InGaZnO4 (amorphous, quench rate = 270 K/ps), O atom (bonded to 2 In, 1 Ga and 1 Zn; 2.55 Å from the defect) at an O vacancy (charge +2; the missing O was bonded to 1 In, 2 Ga and 1 Zn; nearest metals Ga at 2.1 Å, In at 2.2 Å, Ga at 2.3 Å, Zn at 2.4 Å and Ga at 3.6 Å); r2SCAN meta-GGA (remark: not checked against measurements; a learned potential made the glass; without the cell's charged background, about 0.2 eV higher per unit of positive charge; with the core hole its sign may differ); O 1s BE shift (initial state only) vs. mean O BE of the defect-free film 0.62 eV; initial-state ΔBE(O 1s) vs. the same atom without the defect 0.59 eV